r2SCAN meta-GGA predicts that rhombohedral CdHfO3 (R3c) has a formation energy of -2.76 eV/atom. DFT (PBEsol) predicts that monoclinic CoNi4 (C2/m) has a volume of 10.4 Å³/atom. DFT (PBEsol) predicts that orthorhombic HfNbN2(001) surface (Pmmn) (film thickness 10.5 Å) has a density of states within about 0.2 eV of the Fermi level of 0.382 states/eV per atom. r2SCAN+D3(BJ)-ATM predicts that tetragonal KNa2AsO4(100) surface (I-42m) (film thickness 14.3 Å) (remark: doubtful: it includes the strain energy of another functional's geometry) has a surface energy of 0.70 J/m2. DFT (PBEsol) predicts that tetragonal YInN2(001) surface (I41/amd) (film thickness 7.0 Å) has a surface energy of 1.12 J/m2. DFT (PBEsol) gives hexagonal CuAl2SiN4 (P-6m2) (remark: doubtful) a formation energy of -0.63 eV/atom. DFT (PBE) predicts that a neutral O interstitial defect (O_{i}) in trigonal HfSeTe (P3m1) (27-atom supercell, referenced to the pure elements) (remark: doubtful: it includes the strain energy of another functional's geometry) has a formation energy of -1.53 eV. DFT (PBE) gives Hf3Zr3C2N4 (Amm2) a density of 10.08 g/cm³, a mean distance to the nearest neighbour of 2.283 Å, a lattice constant a of 4.598 Å, a lattice constant b of 4.600 Å, a lattice constant c of 13.85 Å and a mean distance from Zr to its 6 nearest neighbours of 2.309 Å.